Formula; Symmetry; Method; Result
FeNi2RhN; P4/mmm; DFT (r2SCAN); "principal component of the electric field gradient at the rhodium site 0.21 ×10²¹ V/m²; EFG asymmetry parameter η at the Rh site 0.00; principal component of the electric field gradient at the nitrogen site -0.44 ×10²¹ V/m²; EFG asymmetry parameter η at the N site 0.00; magnitude of e²qQ/h at the N site 0.219 MHz; maximum nitrogen nuclear quadrupole resonance (NQR) frequency 0.164 MHz"
MnO6Sr2U; P21/c, monoclinic; r²SCAN+U; "principal component of the electric field gradient at the strontium site -4.69 ×10²¹ V/m²; EFG asymmetry parameter η at the Sr site 0.33; magnitude of e²qQ/h at the Sr site 34.6 MHz; maximum strontium nuclear quadrupole resonance (NQR) frequency 5.71 MHz; principal component of the electric field gradient at the manganese site -0.51 ×10²¹ V/m²; EFG asymmetry parameter η at the Mn site 0.76"
La3FeC3; Cmcm; DFT (r2SCAN); "principal component of the electric field gradient at the iron site -5.88 ×10²¹ V/m²; EFG asymmetry parameter η at the Fe site 0.20"
Cs2F4O2U; C2/m, monoclinic; DFT (r2SCAN); "principal component of the electric field gradient at the oxygen site 1.16 ×10²¹ V/m²; EFG asymmetry parameter η at the O site 0.13; magnitude of e²qQ/h at the O site 0.721 MHz; maximum oxygen nuclear quadrupole resonance (NQR) frequency 0.215 MHz; principal component of the electric field gradient at the fluorine site -3.54 ×10²¹ V/m²; EFG asymmetry parameter η at the F site 0.91"
ZnIn7; Fm-3m; DFT (r2SCAN); principal component of the electric field gradient at the zinc site 0.00 ×10²¹ V/m²
C12H10Br6CuN2O2; P21/c, monoclinic; r²SCAN+rVV10; "principal component of the electric field gradient at the nitrogen site -4.66 ×10²¹ V/m²; EFG asymmetry parameter η at the N site 0.26; magnitude of e²qQ/h at the N site 2.30 MHz; maximum nitrogen nuclear quadrupole resonance (NQR) frequency 1.88 MHz; principal component of the electric field gradient at the copper site 4.73 ×10²¹ V/m²; EFG asymmetry parameter η at the Cu site 0.58"
NiP2Y; I-4m2, tetragonal; DFT (r2SCAN); "principal component of the electric field gradient at the yttrium site -0.22 ×10²¹ V/m²; EFG asymmetry parameter η at the Y site 0.00; principal component of the electric field gradient at the nickel site 0.71 ×10²¹ V/m²; EFG asymmetry parameter η at the Ni site 0.00; magnitude of e²qQ/h at the Ni site 2.78 MHz; maximum nickel nuclear quadrupole resonance (NQR) frequency 1.39 MHz"
Ge3SSe3Y8; R-3m, rhombohedral; r²SCAN+rVV10; "principal component of the electric field gradient at the sulfur site 0.97 ×10²¹ V/m²; EFG asymmetry parameter η at the S site 0.00; magnitude of e²qQ/h at the S site 1.64 MHz; maximum sulfur nuclear quadrupole resonance (NQR) frequency 0.818 MHz"
AlPt3Si4Y2; P-4m2, tetragonal; DFT (r2SCAN); "principal component of the electric field gradient at the yttrium site 4.69 ×10²¹ V/m²; EFG asymmetry parameter η at the Y site 0.05; principal component of the electric field gradient at the aluminum site -1.84 ×10²¹ V/m²; EFG asymmetry parameter η at the Al site 0.00; magnitude of e²qQ/h at the Al site 6.51 MHz; maximum aluminum nuclear quadrupole resonance (NQR) frequency 1.95 MHz"
ClNiO2Sb; P21/m, monoclinic; r²SCAN+U+rVV10; "principal component of the electric field gradient at the nickel site 5.43 ×10²¹ V/m²; EFG asymmetry parameter η at the Ni site 0.07; magnitude of e²qQ/h at the Ni site 21.3 MHz; maximum nickel nuclear quadrupole resonance (NQR) frequency 10.6 MHz; principal component of the electric field gradient at the antimony site -31.5 ×10²¹ V/m²; EFG asymmetry parameter η at the Sb site 0.31"
Ag2CaF8Sn; P2/m, monoclinic; DFT (r2SCAN); "principal component of the electric field gradient at the tin site 13.4 ×10²¹ V/m²; EFG asymmetry parameter η at the Sn site 0.12"
HgO6PuSc; P-31c, trigonal; DFT (r2SCAN); "principal component of the electric field gradient at the scandium site 2.60 ×10²¹ V/m²; EFG asymmetry parameter η at the Sc site 0.00; magnitude of e²qQ/h at the Sc site 13.8 MHz; maximum scandium nuclear quadrupole resonance (NQR) frequency 2.97 MHz; principal component of the electric field gradient at the oxygen site 5.08 ×10²¹ V/m²; EFG asymmetry parameter η at the O site 0.64"
AsCsKP2; Fmmm, orthorhombic; r²SCAN+rVV10; "principal component of the electric field gradient at the phosphorus site 6.80 ×10²¹ V/m²; EFG asymmetry parameter η at the P site 0.97"
Ge4SnSr2Zn3; P-4m2, tetragonal; DFT (r2SCAN); "principal component of the electric field gradient at the strontium site 0.70 ×10²¹ V/m²; EFG asymmetry parameter η at the Sr site 0.53; magnitude of e²qQ/h at the Sr site 5.13 MHz; maximum strontium nuclear quadrupole resonance (NQR) frequency 0.835 MHz; principal component of the electric field gradient at the tin site -14.3 ×10²¹ V/m²; EFG asymmetry parameter η at the Sn site 0.00"
Al4ScW2; I4/mmm, tetragonal; DFT (r2SCAN); "principal component of the electric field gradient at the aluminum site -3.30 ×10²¹ V/m²; EFG asymmetry parameter η at the Al site 0.31; magnitude of e²qQ/h at the Al site 11.7 MHz; maximum aluminum nuclear quadrupole resonance (NQR) frequency 3.44 MHz"
AgGa8Pd2; C2/m, monoclinic; DFT (r2SCAN); "principal component of the electric field gradient at the palladium site -0.86 ×10²¹ V/m²; EFG asymmetry parameter η at the Pd site 0.68; magnitude of e²qQ/h at the Pd site 13.7 MHz; maximum palladium nuclear quadrupole resonance (NQR) frequency 3.83 MHz; principal component of the electric field gradient at the silver site -7.59 ×10²¹ V/m²; EFG asymmetry parameter η at the Ag site 0.04"
ORbTl; C2/m, monoclinic; r²SCAN+rVV10; "principal component of the electric field gradient at the oxygen site -2.05 ×10²¹ V/m²; EFG asymmetry parameter η at the O site 0.11; magnitude of e²qQ/h at the O site 1.27 MHz; maximum oxygen nuclear quadrupole resonance (NQR) frequency 0.380 MHz"
Co6Fe5Ti; Cmmm, orthorhombic; DFT (r2SCAN); "principal component of the electric field gradient at the titanium site -0.52 ×10²¹ V/m²; EFG asymmetry parameter η at the Ti site 0.42; magnitude of e²qQ/h at the Ti site 3.11 MHz; maximum titanium nuclear quadrupole resonance (NQR) frequency 0.654 MHz"
CuO8P2Ra2; C2/m, monoclinic; r²SCAN+U; "principal component of the electric field gradient at the radium site -11.7 ×10²¹ V/m²; EFG asymmetry parameter η at the Ra site 0.52; principal component of the electric field gradient at the copper site -8.77 ×10²¹ V/m²; EFG asymmetry parameter η at the Cu site 0.03; magnitude of e²qQ/h at the Cu site 46.7 MHz; maximum copper nuclear quadrupole resonance (NQR) frequency 23.3 MHz"
CaGe6Mn6; P6/mmm, hexagonal; DFT (r2SCAN); "principal component of the electric field gradient at the calcium site -1.17 ×10²¹ V/m²; EFG asymmetry parameter η at the Ca site 0.00; magnitude of e²qQ/h at the Ca site 1.15 MHz; maximum calcium nuclear quadrupole resonance (NQR) frequency 0.246 MHz; principal component of the electric field gradient at the manganese site -4.75 ×10²¹ V/m²; EFG asymmetry parameter η at the Mn site 0.61"
Ba2Pd5Zn12; R-3m, rhombohedral; DFT (r2SCAN); "principal component of the electric field gradient at the barium site 6.81 ×10²¹ V/m²; EFG asymmetry parameter η at the Ba site 0.00; magnitude of e²qQ/h at the Ba site 38.9 MHz; maximum barium nuclear quadrupole resonance (NQR) frequency 19.4 MHz"
HgIn2Te3Se; P1; r²SCAN+rVV10; "principal component of the electric field gradient at the selenium site -15.7 ×10²¹ V/m²; EFG asymmetry parameter η at the Se site 0.42"
Bi3CuGd5; P63/mcm, hexagonal; r²SCAN+rVV10; "principal component of the electric field gradient at the copper site -0.92 ×10²¹ V/m²; EFG asymmetry parameter η at the Cu site 0.00; magnitude of e²qQ/h at the Cu site 4.88 MHz; maximum copper nuclear quadrupole resonance (NQR) frequency 2.44 MHz; principal component of the electric field gradient at the bismuth site 11.1 ×10²¹ V/m²; EFG asymmetry parameter η at the Bi site 0.47"
La2MnN3; Immm, orthorhombic; DFT (r2SCAN); "principal component of the electric field gradient at the lanthanum site -3.41 ×10²¹ V/m²; EFG asymmetry parameter η at the La site 0.05; magnitude of e²qQ/h at the La site 17.0 MHz; maximum lanthanum nuclear quadrupole resonance (NQR) frequency 3.64 MHz; principal component of the electric field gradient at the manganese site 13.8 ×10²¹ V/m²; EFG asymmetry parameter η at the Mn site 0.04"
Cr2MoV8; C2/m, monoclinic; DFT (r2SCAN); "principal component of the electric field gradient at the molybdenum site -1.41 ×10²¹ V/m²; EFG asymmetry parameter η at the Mo site 0.10; magnitude of e²qQ/h at the Mo site 0.748 MHz; maximum molybdenum nuclear quadrupole resonance (NQR) frequency 0.224 MHz; principal component of the electric field gradient at the chromium site -0.80 ×10²¹ V/m²; EFG asymmetry parameter η at the Cr site 0.05"
CuFrHfSe3; P21/m, monoclinic; r²SCAN+rVV10; "principal component of the electric field gradient at the hafnium site -9.45 ×10²¹ V/m²; EFG asymmetry parameter η at the Hf site 0.39; magnitude of e²qQ/h at the Hf site 770 MHz; maximum hafnium nuclear quadrupole resonance (NQR) frequency 162 MHz"
Au9Pd2Pt; P4/mmm, tetragonal; DFT (r2SCAN); principal component of the electric field gradient at the palladium site 0.03 ×10²¹ V/m²
Cs3NaPt2(CN)8·3H2O; C2/c, monoclinic; r²SCAN+rVV10; "principal component of the electric field gradient at the sodium site -1.11 ×10²¹ V/m²; EFG asymmetry parameter η at the Na site 0.53; magnitude of e²qQ/h at the Na site 2.79 MHz; maximum sodium nuclear quadrupole resonance (NQR) frequency 1.46 MHz"
Sr2PdGa10; I4/mmm; DFT (r2SCAN); "principal component of the electric field gradient at the strontium site 1.99 ×10²¹ V/m²; EFG asymmetry parameter η at the Sr site 0.00; magnitude of e²qQ/h at the Sr site 14.7 MHz; maximum strontium nuclear quadrupole resonance (NQR) frequency 2.45 MHz; principal component of the electric field gradient at the palladium site 0.87 ×10²¹ V/m²; EFG asymmetry parameter η at the Pd site 0.00"
F3NbO; P-421m, tetragonal; r²SCAN+rVV10; "principal component of the electric field gradient at the niobium site -14.5 ×10²¹ V/m²; EFG asymmetry parameter η at the Nb site 0.18; magnitude of e²qQ/h at the Nb site 112 MHz; maximum niobium nuclear quadrupole resonance (NQR) frequency 18.6 MHz; principal component of the electric field gradient at the oxygen site 1.36 ×10²¹ V/m²; EFG asymmetry parameter η at the O site 0.66"
Al7Sr2Zn; P-4m2, tetragonal; DFT (r2SCAN); "principal component of the electric field gradient at the strontium site 1.81 ×10²¹ V/m²; EFG asymmetry parameter η at the Sr site 0.29; magnitude of e²qQ/h at the Sr site 13.4 MHz; maximum strontium nuclear quadrupole resonance (NQR) frequency 2.21 MHz; principal component of the electric field gradient at the zinc site -3.57 ×10²¹ V/m²; EFG asymmetry parameter η at the Zn site 0.00"
Tl9InTe6; I4/m; r²SCAN+rVV10; "principal component of the electric field gradient at the indium site -8.57 ×10²¹ V/m²; EFG asymmetry parameter η at the In site 0.00; magnitude of e²qQ/h at the In site 160 MHz; maximum indium nuclear quadrupole resonance (NQR) frequency 26.7 MHz"